First-principles data

crystal, space group, theory, σ_abs/V for a small spherical nanoparticle in water at λ = 400–700 nm [μm²/μm³], σ_abs/V for a small spherical nanoparticle in water at λ = 700–1350 nm [μm²/μm³]
V6Mo5Ge, Immm, r²SCAN, 9.3, 3.1